MgCdS2 (P-4m2) / PBEsol0 / incompressibility 64 GPa
Ga$_2$CuPdBa (P4/nmm) / PET-OMat-S (machine-learned potential) / incompressibility 46 GPa
HfSc$_5$N$_6$ (C2/m) / PET-OMat-S (machine-learned potential) / incompressibility 207 GPa
TaY$_6$O$_{12}$ (R$\bar{3}$) / MACE-MPA-0 (machine-learned potential) / incompressibility 143 GPa